Computed values

crystal; symmetry; case; method; remark; result
gaseous Ga(vinyl); -; name: vinylgallium; ωB97X-D3(BJ); -; "Ga partial atomic charge (Hirshfeld) 0.24 e; vinyl group Hirshfeld charge -0.24 e"
monoclinic Ga2O3; -; defect pair of a Cl-on-O substitution and a C-on-O substitution, global-minimum configuration found for each charge state; DD-r2SCAN; not checked against measurements; "V_rel (q = +1, E_F = VBM) 15.6 Å3; Ω_rel for q = +1 with E_F at the conduction-band minimum 22.8 Å3; linear strain dependence of the formation energy under in-plane biaxial tension on (001), defect charge +1, Fermi level pinned at the valence band edge -383 meV/%; first derivative of the defect formation energy with respect to tensile strain, [100] uniaxial stress, q = +1, Fermi level pinned at the top of the valence band -118 meV/%"
amorphous SiO2 surface with 4.1 OH groups per nm²; -; "band of the bend of OH bonded to Si (mixed with the Si-O stretch of OH bonded to Si; motion of the slab's own bonds; the lower in wavenumber of 2 such; one mode per cell) at the reacting site before the step O-H* + SiCl4 → O-SiCl3* + HCl, in-plane cell area of 1.5 nm²"; PBEsol; "not checked against measurements; one small patch, and a learned potential made the glass; less sure, as it couples to atoms that were held; rough, from few k-points"; IR intensity per cell summed over both in-plane directions 380 km/mol
WBr5* + Si* → WBr4* + SiBr* on Si-terminated tetragonal WSi2(112); -; -; r2SCAN+rVV10//rev-vdW-DF2; "the same calculation in rev-vdW-DF2 missed its lab check; further bonds break past the saddle"; reaction barrier referenced to the separately adsorbed reactants 0.84 eV
RuAl; Pm-3m; in biaxial tension in (111), equal strains in the plane, free along its normal; r2SCAN; "run without spin, though a magnetic state lies lower at the highest stress; past the first instability in r2SCAN"; "through-thickness strain at 10% equibiaxial strain -4.1 %; through-thickness strain at 12% equibiaxial strain -4.7 %; through-thickness strain at 14% equibiaxial strain -5.1 %; through-thickness strain at 16% equibiaxial strain -5.6 %; through-thickness strain at 18% equibiaxial strain -6.0 %; through-thickness strain at 20% equibiaxial strain -6.5 %"
InGaZnO4; P2/m; Sn on Ga's site next to interstitial H, with its cations ordered, net spin 1 μB at charge +1 and 0 μB at charge 0, in a metastable form at charge +1; r2SCAN; "one charge is never the lowest (negative U); the pair isn't bound at some charges; this method missed its lab check"; "(+1/0) donor level above the valence band 0.43 eV; (+1/0) donor level below the conduction band 1.36 eV"
polar o-Hf0.5Zr0.5O2 co-doped on the cation sublattice with Gd (3.12%) and Ta (3.12%); -; cell relaxed to zero stress, single Hf15Zr15GdTaO64 SQS, all units switched together through Pbcm, oxygen penetrating the cation planes; r2SCAN+rVV10; -; "mean anion–cation relative displacement 0.693 angstrom; anion effective charge Z_eff averaged over its displacement -2.03 e"
amorphous oxide with a metal composition of In:Ga:Zn = 4:2:3; -; "H atom (of a hydroxyl; nearest O at 1.026 and 1.51 Å; its O has Zn at 2.00 Å (which has 4 O), In at 2.13 Å (6 O), In at 2.22 Å (6 O)) at interstitial H (charge +1; as a hydroxyl; nearest metals Zn at 2.2 Å, Zn at 2.6 Å, In at 2.6 Å, In at 2.7 Å and In at 2.8 Å)"; r2SCAN; "such values missed their lab check, which had only other elements; a learned potential made the glass"; "NQCC C_Q for ²H 0.135 MHz; quadrupolar asymmetry 0.10"